* CaBiTe4 (P-3m1), (01-12) facet: r²SCAN surface energy γ 0.3 J/m2
* NaYB8 (Cmmm), (221) facet: r²SCAN surface energy γ 1.9 J/m2
* Bi2PtAuO7 (Imma), (011) facet: r²SCAN surface energy γ 0.6 J/m2
* Sc3GaO (Pm-3m), (221) facet: GGA-PBEsol surface energy γ 1.6 J/m2